Simulation summary

| Formula | Symmetry | Case | Theory | Remark | Relative energy taking the Cm atomic ordering with 44% unlike-species pairs as zero [meV/atom] |
|---|---|---|---|---|---|
| In4Se5S3 | Cm | Cm order with 40% unlike pairs | DFT-LDA | doubtful: it includes the strain energy of another functional's geometry | -9.739 |
| ordered ZnS<sub>0.5</sub>Se<sub>0.5</sub> | Cm, no. 8 | - | r2SCAN meta-GGA | - | 1.235 |
| Ga<sub>2</sub>AlP<sub>3</sub> | Cm, no. 8 | Cm ordering, 39% unlike pairs | r2SCAN meta-GGA | - | -0.424 |
| B2SbAs | P3m1 | - | WC | doubtful: it includes the strain energy of another functional's geometry | 10.14 |